Calculations on a Ga dangling bond (backed by three N) with added O near the interface of Al2O3 on Al0.25Ga0.75N(0001) (0.8 Å into the Al0.25Ga0.75N from interface 1, the Ga face, (0001), of Al0.25Ga0.75N against Al2O3) with HISS (remark: one site in one model; the site was built around H, so may be tight; a lower structure may be missing; the passivant also bonds to other atoms; not checked against measurements) yield a passivation energy referenced to molecular O2 (negative = exothermic, E_F at mid-gap of Al0.25Ga0.75N) of -1.20 eV and a passivation reaction energy (negative if exothermic) from H2O, releasing H2 (Fermi level at mid-gap of Al0.25Ga0.75N) of 1.56 eV.